Ti₂MoNi (space group P4/mmm) | EAM (force field) | volume: 15 A^3/atom
TiTa₅C₆ (space group P-3m1) | rSCAN | calculated band gap: 0.0 eV